First-principles data

Zn2BeSe2Te in #156, (10-10) in-plane biaxial strain of +2.25%, no out-of-plane cell relaxation by LDA => theoretical electronic band gap 0.27 eV
CoSmGe in #129 by HSE06 => theoretical electronic band gap 0.00 eV
AlN by HISS => theoretical electronic band gap 6.77 eV [experimental value: band gap 6.28 eV (wurtzite, 300 K)]
Cu2PbBaSe2F2 in #99 by MS-PBEl => theoretical electronic band gap 1.13 eV
Ru2AgNiAl4 in P4mm by HSE06 => theoretical electronic band gap 0.00 eV
GaMg in #12 by HSE06 => theoretical electronic band gap 0.00 eV
CIN in #160, at 2 GPa by HSE06+D3 => theoretical electronic band gap 5.43 eV
InGeS3 in #12, at 0.5 GPa by HSE06+D3(BJ) => theoretical electronic band gap 1.49 eV